Computed values

r2SCAN+rVV10 run on H/Si(111) at a coverage of one H on every top-layer Si atom, etch step (*Si)SiHCl2 + HCl(g) → *SiH + SiHCl3(g) (HCl breaking the last Si-Si back bond), lateral cell size: 1.15 nm² finished: outward dipole moment of the cell at the TS relative to the unreacted surface = -0.28 e Å, Hirshfeld (stockholder) charge of the reacting chlorine atom in the activated complex = -0.20 e, Hirshfeld (stockholder) charge of the reacting hydrogen atom in the activated complex = -0.02 e, outward surface dipole change per cell from before to after the step, with any gas-phase product removed = 0.16 e Å
r2SCAN+rVV10 run on β-phase Si3N4 (0001) surface functionalized with NH2 at 6.0 groups/nm² and NH at 6.0 groups/nm², etch step (*N)2(*NH)Ti(NH2) + HCl(g) → (*N)2(*NH)TiCl + NH3(g) (HCl replacing NH2; Ti in place of the reacting Si atom), lateral cell size: 1.50 nm² (remark: the saddle covers only a later part of the step) finished: outward dipole moment of the cell at the TS relative to the unreacted surface = -0.33 e Å
r2SCAN+rVV10 run on α-cristobalite SiO2(101) slab terminated by 4.9 single Si–OH groups per nm² of surface, etch step (*O)2SiF2 + NH3(g) → (*O)SiF2(NH2) + *OH (NH3 breaking the Si-O back bond; once the site has reacted with 1 HF), lateral cell size: 1.63 nm² finished: change in the slab's outward dipole per simulation cell from the unreacted surface to the products before desorption = 0.27 e Å
r2SCAN+rVV10 run on dimerized Ge(100)-(2×1) with one terminal Ge-H bond per dimer atom, etch step (*Ge)2GeF2 + F2(g) → (*Ge)GeF3 + *GeF (F2 breaking the Ge-Ge back bond; once the site has reacted with 1 HF), lateral cell size: 1.28 nm² finished: outward surface dipole change per cell from before to after the step, with any gas-phase product removed = -0.20 e Å